formula & symmetry & system & functional & remark & highest zone-center phonon frequency [cm-1] \\
\hline
TiIrRhCd & #119 & lattice parameters set to TiIrRhIn values & PET-OMat-S (machine-learned potential) & without LO-TO splitting & 217 \\